Computed values

## amorphous form of InGaZnO<sub>4</sub>, In atom (with a share of the trapped electrons; neighbours O at 2.11, 2.11, 2.13 and 2.28 Å; nearest metal In at 3.11 Å; 2.1 Å from the defect) at an O vacancy (charge 0; the missing O was bonded to 2 In, 1 Ga and 1 Zn; nearest metals In at 1.9 Å, Zn at 2.0 Å, Ga at 2.0 Å, In at 2.1 Å and Zn at 3.3 Å)
r²SCAN ΔSCF results
remark: not checked against measurements; a learned potential made the glass
ΔBE(In 3d) relative to the In mean in the defect-free film: -0.19 eV

## slab of hexagonal wurtzite AlN(0001) in contact on both sides with the (0001) surface of short-circuited cobalt electrodes, 8 cation planes thick, hcp Co strained to fit the film, abrupt single-domain model, planes counted from the interface that the polarization points away from
r²SCAN+rVV10 results
remark: not checked against measurements; an electrode reconstructed
layer-projected DOS at the Fermi energy, cation layer 7: 0.0038 per eV per cation
layer-projected DOS at the Fermi energy, cation layer 8: 0.017 per eV per cation

## yttrium palladium germanide (YPdGe) in Imm2, No. 44, r2SCAN-relaxed structure, a < c < b
r²SCAN results
areal ballistic conductance for transport normal to the (001) plane: 0.211 ×10¹⁵ S/m²
areal ballistic conductance for transport normal to the (100) plane: 0.420 ×10¹⁵ S/m²
areal ballistic conductance for transport normal to the (010) plane: 0.200 ×10¹⁵ S/m²
areal ballistic conductance for transport normal to the (110) plane: 0.414 ×10¹⁵ S/m²
areal ballistic conductance for transport normal to the (101) plane: 0.381 ×10¹⁵ S/m²
areal ballistic conductance for transport normal to the (011) plane: 0.213 ×10¹⁵ S/m²

## a-GaZnO (Ga:Zn = 5:1), Ga atom (bonded to 4 O; 3.25 Å from the defect) at an O vacancy holding one H (charge -1; as H on metal; the missing O was bonded to 2 Ga and 1 Zn; nearest metals Ga at 1.2 Å, Ga at 1.8 Å, Zn at 2.5 Å, Ga at 3.3 Å and Ga at 3.3 Å)
r²SCAN results
remark: such values missed their lab check; a learned potential made the glass; metals trap two of the electrons, and in HSE06 such forms are almost never as stable as charge +1
⁷¹Ga QCC (C_Q): 8.9 MHz
quadrupolar asymmetry parameter η<sub>Q</sub>: 0.14

## zinc-blende aluminum monophosphide, interstitial Cl
DD-RSH-CAM results
remark: a lower state may be missing; this method missed its lab check
highest thermodynamically stable charge state: 1 e
lowest stable defect charge state: -1 e

## amorphous form of Ga<sub>2</sub>O<sub>3</sub>, O atom (bonded to 3 Ga at 1.86 to 1.90 Å), quenched structure 4, no defects
r²SCAN with semicore states results
remark: such values missed their lab check; a learned potential made the glass
¹⁷O C_Q: 6.12 MHz

## H interstitial in amorphous In-Ga-O (In:Ga = 2:1)
HSE results
remark: a learned potential made the glass; the activation energy is too high, to judge by measurements
SD across samples of the long-range migration barrier (from the deepest site), charge +1: 0.12 eV

## single gas-phase pair of neutral Nb and Xe atoms, lowest-energy electronic state found
scalar-relativistic r²SCAN results
energy of the HOMO with the atoms 0.35 Å apart: -4.25 eV
energy of the HOMO with the atoms 0.4 Å apart: -3.76 eV
energy of the HOMO with the atoms 0.45 Å apart: -3.93 eV
energy of the HOMO with the atoms 0.5 Å apart: -4.08 eV
energy of the HOMO with the atoms 0.6 Å apart: -3.71 eV
energy of the HOMO with the atoms 0.7 Å apart: -2.72 eV

## otherwise hydrogen-terminated Si(110) surface, reaction B2H6(g) → BH3* + BH3(g) (dissociative adsorption) at two bonded surface atoms (bare Si and bare Si), cell cross-section 1.25 nm² parallel to the surface
HSE06-D3(BJ)//r²SCAN+rVV10 with a ωB97M-V cluster correction results
remark: not checked against measurements
pre-reaction adsorption energy, negative when bound: -0.36 eV
net reaction energy including product desorption, from separated reactants to separated products: 0.18 eV

## lanthanum indium germanide (La<sub>2</sub>InGe<sub>2</sub>) in P4/mbm, No. 127, r2SCAN-optimized geometry
r²SCAN+SOC results
areal ballistic conductance for transport normal to the (001) plane: 0.415 ×10¹⁵ S/m²
areal ballistic conductance for transport normal to the (100) plane: 0.247 ×10¹⁵ S/m²
areal ballistic conductance for transport normal to the (110) plane: 0.238 ×10¹⁵ S/m²
areal ballistic conductance for transport normal to the (101) plane: 0.392 ×10¹⁵ S/m²
areal ballistic conductance for transport normal to the (111) plane: 0.371 ×10¹⁵ S/m²

## zirconium atom replacing nickel at the Σ3 [1-10](111) symmetric tilt grain boundary in NiAl of CsCl type, solute coverage of one atom per 0.57 nm²
GGA-PBEsol results
remark: not checked against measurements
Δ(2γ_int) per solute atom in the Rice-Wang model, solute at its most stable site on either fracture surface (negative = embrittling): -1.25 eV

## W(110) with Ni in a quarter of its top layer
r²SCAN+rVV10 results
remark: the added element's arrangement is assumed
work function: 4.8 eV